According to SevenNet-l3i5 (machine-learned potential), MoWO4 (No. 123) (remark: doubtful: the cell and its end members may not have kept one structure) has a formation energy referenced to the Fm-3m phases of MoO2 and WO2 of -35.54 meV per atom.

According to DFT-LDA, MoW3O8 (No. 221) (remark: doubtful: it includes the strain energy of another functional's geometry) has a formation energy referenced to the Fm-3m phases of MoO2 and WO2 of 2.452 meV per atom.